Within r2SCAN+rVV10, Ni<sub>3</sub>GeS<sub>5</sub> [R-3m] (remark: the magnetic order is undecided) is found to have a maximum atomic magnetic moment μ<sub>max</sub> of 1.42 μB and a magnetisation μ<sub>0M</sub> of 0.08 T.
LaRuF<sub>7</sub> [P2/c] was studied in r2SCAN+rVV10 (remark: the magnetic order is undecided), where its maximum atomic magnetic moment μ<sub>max</sub> equals 1.14 μB, its magnetisation μ<sub>0M</sub> equals 0.00 T and its lowest energy among non-FM spin configurations, referenced to FM equals -1 meV per magnetic atom.
Within r2SCAN, Fe<sub>2</sub>Al<sub>5</sub>Ge<sub>3</sub> [Amm2] is found to have a maximum atomic magnetic moment μ<sub>max</sub> of 1.13 μB, a magnetisation μ<sub>0M</sub> of 0.00 T, an abs(P(E<sub>F</sub>)) of 14 % and a lowest energy among non-FM spin configurations, referenced to FM of -512 meV per magnetic atom.
Within r2SCAN, Na<sub>9</sub>Li<sub>4</sub>Fe<sub>3</sub>Zr<sub>3</sub>Ti<sub>5</sub>O<sub>27</sub> [P1] (remark: the magnetic order is undecided) is found to have a maximum atomic magnetic moment μ<sub>max</sub> of 3.73 μB, a magnetisation μ<sub>0M</sub> of 0.10 T and a lowest energy among non-FM spin configurations, referenced to FM of -131 meV per magnetic atom.